DFT results

Calculations on orthorhombic F6 K1 Mn1 V1 (space group Imma, orthorhombic) with r2SCAN+U yield a maximum altermagnetic splitting ΔE_max of 0.39 eV, a mean altermagnetic spin-splitting energy ⟨ΔE⟩ of 0.053 eV and an E(lowest non-altermagnetic order) − E(lowest altermagnetic order) of 0.0 meV per magnetic atom. Calculations on FeBr2Cl (space group C2/c) with r2SCAN+U+rVV10 yield a maximum altermagnetic splitting ΔE_max of 0.36 eV, a mean altermagnetic spin-splitting energy ⟨ΔE⟩ of 0.058 eV and an E(lowest non-altermagnetic order) − E(lowest altermagnetic order) of 34.6 meV per magnetic atom. With r2SCAN, we obtain for monoclinic Ca3 Mn4 O14 Sr3 (space group Cm, monoclinic) a maximum altermagnetic splitting ΔE_max of 0.08 eV, a mean altermagnetic spin-splitting energy ⟨ΔE⟩ of 0.008 eV and an E(lowest non-altermagnetic order) − E(lowest altermagnetic order) of 0.0 meV per magnetic atom. Calculations on monoclinic As1 F1 Mn1 Ni1 O4 (space group C2/c, monoclinic) with r2SCAN+U yield a maximum altermagnetic splitting ΔE_max of 0.20 eV, a mean altermagnetic spin-splitting energy ⟨ΔE⟩ of 0.079 eV and an E(lowest non-altermagnetic order) − E(lowest altermagnetic order) of 3.3 meV per magnetic atom. Calculations on monoclinic Ca1 Mo1 O3 (space group P2₁/c, monoclinic) with r2SCAN+U yield a maximum altermagnetic splitting ΔE_max of 0.36 eV, a mean altermagnetic spin-splitting energy ⟨ΔE⟩ of 0.069 eV and an E(lowest non-altermagnetic order) − E(lowest altermagnetic order) of 8.9 meV per magnetic atom. Calculations on tetragonal Fe2 Se4 Zn1 (space group I4̄2m, tetragonal) with r2SCAN yield a maximum altermagnetic splitting ΔE_max of 0.27 eV, a mean altermagnetic spin-splitting energy ⟨ΔE⟩ of 0.038 eV and an E(lowest non-altermagnetic order) − E(lowest altermagnetic order) of 26.8 meV per magnetic atom. With r2SCAN+U, we obtain for monoclinic F5 Fe3 O2 (space group C2, monoclinic) a maximum altermagnetic splitting ΔE_max of 0.30 eV, a mean altermagnetic spin-splitting energy ⟨ΔE⟩ of 0.056 eV and an E(lowest non-altermagnetic order) − E(lowest altermagnetic order) of 19.8 meV per magnetic atom. With r2SCAN+U, we obtain for tetragonal Fe1 O4 Ru1 (space group I4₁md, tetragonal) a maximum altermagnetic splitting ΔE_max of 0.62 eV and a mean altermagnetic spin-splitting energy ⟨ΔE⟩ of 0.134 eV. Calculations on tetragonal Co1 H5 Mn2 (space group I4mm, tetragonal) with r2SCAN yield a maximum altermagnetic splitting ΔE_max of 0.41 eV, a mean altermagnetic spin-splitting energy ⟨ΔE⟩ of 0.132 eV and an E(lowest non-altermagnetic order) − E(lowest altermagnetic order) of 36.2 meV per magnetic atom. With r2SCAN+rVV10, we obtain for monoclinic Co2 Rb1 S4 Ta1 (space group Cm, monoclinic) a maximum altermagnetic splitting ΔE_max of 0.24 eV, a mean altermagnetic spin-splitting energy ⟨ΔE⟩ of 0.046 eV and an E(lowest non-altermagnetic order) − E(lowest altermagnetic order) of 0.0 meV per magnetic atom. With r2SCAN, we obtain for tetragonal Fe2 O5 P1 (space group I4₁md, tetragonal) a maximum altermagnetic splitting ΔE_max of 0.54 eV and a mean altermagnetic spin-splitting energy ⟨ΔE⟩ of 0.198 eV. With r2SCAN+rVV10, we obtain for hexagonal Mn3 S2 Se1 (space group P6̄2m, hexagonal) a maximum altermagnetic splitting ΔE_max of 0.95 eV, a mean altermagnetic spin-splitting energy ⟨ΔE⟩ of 0.197 eV and an E(lowest non-altermagnetic order) − E(lowest altermagnetic order) of 38.1 meV per magnetic atom. With r2SCAN, we obtain for orthorhombic Ag1 F3 Mn1 (space group Pnma, orthorhombic) a maximum altermagnetic splitting ΔE_max of 0.02 eV, a mean altermagnetic spin-splitting energy ⟨ΔE⟩ of 0.003 eV and an E(lowest non-altermagnetic order) − E(lowest altermagnetic order) of 13.1 meV per magnetic atom. Calculations on Fe2CrBr6 (space group Pnnm) with r2SCAN+U+rVV10 yield a maximum altermagnetic splitting ΔE_max of 0.31 eV, a mean altermagnetic spin-splitting energy ⟨ΔE⟩ of 0.088 eV and an E(lowest non-altermagnetic order) − E(lowest altermagnetic order) of 7.1 meV per magnetic atom. Calculations on LiNi2RhO4 (space group Cmmm) with r2SCAN+U yield a maximum altermagnetic splitting ΔE_max of 0.46 eV, a mean altermagnetic spin-splitting energy ⟨ΔE⟩ of 0.035 eV and an E(lowest non-altermagnetic order) − E(lowest altermagnetic order) of 1.0 meV per magnetic atom. Calculations on MnFeAsO6 (space group P-421m) with r2SCAN+U yield a maximum altermagnetic splitting ΔE_max of 0.52 eV, a mean altermagnetic spin-splitting energy ⟨ΔE⟩ of 0.110 eV and an E(lowest non-altermagnetic order) − E(lowest altermagnetic order) of 5.5 meV per magnetic atom. Calculations on tetragonal Fe1 I4 Li1 (space group P4̄2c, tetragonal) with r2SCAN+rVV10 yield a maximum altermagnetic splitting ΔE_max of 0.24 eV, a mean altermagnetic spin-splitting energy ⟨ΔE⟩ of 0.055 eV and an E(lowest non-altermagnetic order) − E(lowest altermagnetic order) of 2.3 meV per magnetic atom. Calculations on monoclinic Fe2 Na1 S4 V1 (space group Cm, monoclinic) with r2SCAN+rVV10 yield a maximum altermagnetic splitting ΔE_max of 0.46 eV, a mean altermagnetic spin-splitting energy ⟨ΔE⟩ of 0.130 eV and an E(lowest non-altermagnetic order) − E(lowest altermagnetic order) of 0.3 meV per magnetic atom. With r2SCAN+U, we obtain for tetragonal Fe1 O4 Os1 (space group I4₁md, tetragonal) a maximum altermagnetic splitting ΔE_max of 0.78 eV, a mean altermagnetic spin-splitting energy ⟨ΔE⟩ of 0.180 eV and an E(lowest non-altermagnetic order) − E(lowest altermagnetic order) of 81.3 meV per magnetic atom. Calculations on orthorhombic Br2 Mn1 (space group Pnnm, orthorhombic) with r2SCAN+U+rVV10 yield a maximum altermagnetic splitting ΔE_max of 0.35 eV and an E(lowest non-altermagnetic order) − E(lowest altermagnetic order) of 12.5 meV per magnetic atom. Calculations on tetragonal Br1 I1 Mn2 O1 (space group I4mm, tetragonal) with r2SCAN yield a maximum altermagnetic splitting ΔE_max of 1.55 eV, a mean altermagnetic spin-splitting energy ⟨ΔE⟩ of 0.587 eV and an E(lowest non-altermagnetic order) − E(lowest altermagnetic order) of 0.1 meV per magnetic atom. Calculations on NaOsO3 (space group Pnma) with r2SCAN yield a maximum altermagnetic splitting ΔE_max of 0.18 eV, a mean altermagnetic spin-splitting energy ⟨ΔE⟩ of 0.030 eV and an E(lowest non-altermagnetic order) − E(lowest altermagnetic order) of 64.2 meV per magnetic atom. With r2SCAN+U, we obtain for orthorhombic Br1 Cl1 Co1 (space group I2₁2₁2₁, orthorhombic) a maximum altermagnetic splitting ΔE_max of 0.34 eV, a mean altermagnetic spin-splitting energy ⟨ΔE⟩ of 0.061 eV and an E(lowest non-altermagnetic order) − E(lowest altermagnetic order) of 5.4 meV per magnetic atom. With r2SCAN, we obtain for orthorhombic Ca2 O4 Ru1 (space group Pbca, orthorhombic) a maximum altermagnetic splitting ΔE_max of 0.01 eV, a mean altermagnetic spin-splitting energy ⟨ΔE⟩ of 0.001 eV and an E(lowest non-altermagnetic order) − E(lowest altermagnetic order) of 0.5 meV per magnetic atom.